{"compound": "M-phase (P21/c) Hf0.5Zr0.5O2 (001) film with 6 layers of metal ions and vacuum on both sides", "system": "alternating Hf and Zr planes, 1 NH3 adsorbed per 27 Å² cell on each surface", "method": "r2SCAN+rVV10", "remark": "not checked against measurements", "tensile surface stress along the 5.11 Å in-plane lattice vector (compression negative) [N/m]": -0.02, "surface stress perpendicular to the 5.11 Å cell edge (tensile positive) [N/m]": 0.50, "magnitude of the shear component of the surface stress along the 5.11 Å axis [N/m]": 0.58}